crystal; symmetry; system; theory; remark; result
GeIn2Te4; R3m; -; r2SCAN+rVV10; -; formation energy per atom -0.29 eV atom⁻¹
W4Cu3; P6/mmm; lattice fixed to that of Nb4Cu3; HSE06; doubtful: the k-mesh, or the interpolation on it, may be too coarse; density of electronic states g(E) within roughly 0.2 eV on either side of the Fermi level 0.638 states/eV per atom
Sr2SnSe3; P-3m1; -; PET-OMat-S (machine-learned potential); -; formation energy per atom -1.49 eV atom⁻¹
InGa; P4/mmm; lattice fixed to that of InSn; HSE06; -; density of electronic states g(E) within roughly 0.2 eV on either side of the Fermi level 0.406 states/eV per atom